First-principles data

Task: estimate the PBEsol result for a neutral Ag vacancy (next to 2 Ag and 10 Pt) in Pt13Ag3 (space group Amm2) (32-atom cell, Pt-rich).
Answer: ΔEf 1.07 eV

Q: What does HISS give for Ta2TiO6 (space group C2/m)?
A: The largest on-site spin moment is 0.898 Bohr magnetons.

Q: What does PBEsol give for monoclinic Nb6PtB7 (space group C2/c) (far configuration)?
A: The density of electronic states g(E) within roughly 0.4 eV on either side of the Fermi level is 0.357 states/eV per atom and the defect–defect interaction energy (negative if attractive) is 0.052 eV.

Q: What does HSE06 give for orthorhombic molybdenum diphosphide(100) surface (space group Cmc21) (t_film = 4.7 Å) (remark: doubtful: it includes the strain energy of another functional's geometry)?
A: The surface energy is 2.57 J/m^2.

Q: What does HISS give for tetragonal Zr2TiO6 (space group P42/mnm)?
A: The calculated band-gap energy is 5.03 eV.

Q: What does HSE06 give for monoclinic Fe5Rh(100) surface (space group C2/m) (t_film = 8.6 Å)?
A: The magnetic moment per atom is 2.71 μB/atom.

Q: What does r2SCAN+rVV10 give for monoclinic Ba6PtS5(010) surface (space group C2/m) (t_film = 20.1 Å)?
A: The surface energy is 0.85 J/m^2.

Q: What does HSEsol give for the (100) surface of SrIr2In2 (space group P4/nmm) (6.7 Å film)?
A: The calculated band-gap energy is 0.00 eV.

Task: estimate the WC result for a nickel-for-cobalt substitution in cubic caesium hexafluorocobaltate(IV) (space group Fm-3m) (sublattice concentration 1/4).
Answer: density of electronic states g(E) within roughly 0.4 eV on either side of the Fermi level 0.370 states/eV per atom, spin polarization around the Fermi energy -90.64 %, net spin magnetic moment per cell 2.99 Bohr magnetons and largest on-site spin moment 0.796 Bohr magnetons

Task: estimate the PBEsol result for monoclinic In2AlGaSe4 (space group Pm).
Answer: formation enthalpy -0.50 eV atom⁻¹

Q: What does PET-OMat-S (machine-learned potential) give for orthorhombic Ca5YAg3 (space group Amm2)?
A: The bulk modulus K is 32 GPa.

Q: What does AM05 give for orthorhombic CaZnSn (space group Pnma)?
A: The calculated band-gap energy is 0.00 eV.

Task: estimate the r2SCAN result for the (110) surface of Sc2PtSn (space group P4/mmm) (4.6 Å film).
Answer: density of electronic states g(E) within roughly 0.2 eV on either side of the Fermi level 0.760 states/eV per atom

Q: What does HSE06 give for tetragonal Rh8Ni(110) surface (space group I4/mmm) (t_film = 11.3 Å) (remark: doubtful: it includes the strain energy of another functional's geometry)?
A: The surface energy is 2.55 J/m^2.

Q: What does r2SCAN give for hexagonal Mg2Cu3Ga (space group P63/mmc)?
A: The formation enthalpy is -0.24 eV atom⁻¹.

Q: What does PBEsol give for tetragonal In4AlPAs4 (space group I-4m2)?
A: The bulk modulus K is 61 GPa.